DFT results

Fe4Pt5Ni [P4/mmm, no. 123], point defect Zn(Fe) (site 2 of 2), with 25% zinc | PBEsol | density of states within about 0.4 eV of the Fermi energy 0.875 states/eV per atom | spin polarization near E_F -28.47 % | total magnetic moment per cell 10.73 Bohr magnetons | maximum local spin moment 2.939 Bohr magnetons
Ta2Nb2RuCo7 [C2/m, no. 12] | r2SCAN | density of states within about 0.4 eV of the Fermi energy 1.367 states/eV per atom
Sc6AlGaO2 [Fmmm, no. 69] | r2SCAN | density of states within about 0.4 eV of the Fermi energy 0.525 states/eV per atom | Voigt–Reuss–Hill shear modulus 41.08 GPa | polycrystalline Young's modulus (Hill) 108.1 GPa | ΔE_mix vs. Pmmm Sc3GaO and Pmmm Sc3AlO 2.374 meV atom⁻¹ | ν_H 0.316 | longitudinal wave velocity of the polycrystalline aggregate 6.258 km s⁻¹
Ta2MoSe4Te2 [P3m1, no. 156], neutral point defect Ta(Mo), supercell of 36 atoms | HSE12s (remark: doubtful: the cells may differ in a second way, such as a distortion that only some of them made, so their differences needn't come from the stated change) | density of states within about 0.4 eV of the Fermi energy 0.440 states/eV per atom
Au4In4Bi3Sb [Cm, no. 8], neutral point defect In(i), supercell of 36 atoms | EV93 | density of states within about 0.4 eV of the Fermi energy 0.409 states/eV per atom
rock-salt InP [Fm-3m], Ir substituting for In, 6.25% Ir | PBEsol | density of states within about 0.4 eV of the Fermi energy 0.450 states/eV per atom
W3Ge [Pm-3n, no. 223] | HSE06 | density of states within about 0.4 eV of the Fermi energy 0.375 states/eV per atom
Mg2CdY3Cu3 [Amm2, no. 38] | HSE06 | density of states within about 0.4 eV of the Fermi energy 0.647 states/eV per atom | highest zone-center phonon frequency of the computed cell 251.8 cm^-1
rhombohedral bismuth [R-3m, no. 166], point defect Ag(Bi), on 1 of 32 sublattice sites | r2SCAN | density of states within about 0.4 eV of the Fermi energy 0.273 states/eV per atom
MoSi7C8 [I-4m2, no. 119] | rev-vdW-DF2 | density of states within about 0.4 eV of the Fermi energy 0.227 states/eV per atom | spin polarization near E_F -3.27 % | maximum local spin moment 1.114 Bohr magnetons
PtIn2 [Fm-3m, no. 225], point defect Cd(Pt), on 1 of 8 sublattice sites | r2SCAN | density of states within about 0.4 eV of the Fermi energy 0.387 states/eV per atom
Mg15Y [P-6m2, no. 187] | HSE06 | density of states within about 0.4 eV of the Fermi energy 0.393 states/eV per atom
Sr6PtBi2 [P-62m, no. 189], point defect Hf(Sr) (11-fold site), on 1 of 18 sublattice sites | r2SCAN+D3(BJ)-ATM | density of states within about 0.4 eV of the Fermi energy 0.569 states/eV per atom
AuAl7 [Fm-3m, no. 225], point defect In(Al) (next to 12 Al), on 1 of 56 sublattice sites | PBEsol (remark: doubtful) | density of states within about 0.4 eV of the Fermi energy 0.383 states/eV per atom
SnGe14C [P3m1, no. 156] | HSE12s | density of states within about 0.4 eV of the Fermi energy 0.049 states/eV per atom
Sr3Pd6Bi2Sb [P-3m1, no. 164], neutral point defect V(Pd), supercell of 36 atoms | HSE12s | density of states within about 0.4 eV of the Fermi energy 0.270 states/eV per atom
ScTi7In2C4P2 [Aem2, no. 39], distant dopant pair | r2SCAN | density of states within about 0.4 eV of the Fermi energy 0.476 states/eV per atom
NiAs-type titanium monoselenide, point defect Cu(Ti), on 1 of 18 sublattice sites | r2SCAN | density of states within about 0.4 eV of the Fermi energy 0.734 states/eV per atom
TaMoSi [P-62m, no. 189] | r2SCAN | density of states within about 0.4 eV of the Fermi energy 0.356 states/eV per atom
CoIrPt2Si2 [P-4m2, no. 115] | LDA | density of states within about 0.4 eV of the Fermi energy 0.729 states/eV per atom
ZrTaS2Te2 [P3m1, no. 156], point defect Nb(Ta), on 1 of 4 sublattice sites | HSE06+D3(BJ) | density of states within about 0.4 eV of the Fermi energy 0.386 states/eV per atom
ZrV4Mo [F-43m, no. 216], neutral point defect v(Mo), supercell of 24 atoms | r2SCAN | density of states within about 0.4 eV of the Fermi energy 1.245 states/eV per atom
cubic trivanadium silicide, point defect As(Si), on 1 of 8 sublattice sites | HSE06 | density of states within about 0.4 eV of the Fermi energy 0.899 states/eV per atom
Sr2Ca2Zn3 [R-3m, no. 166], neutral point defect Ca(i), supercell of 28 atoms | vdW-DF-C09 | density of states within about 0.4 eV of the Fermi energy 0.739 states/eV per atom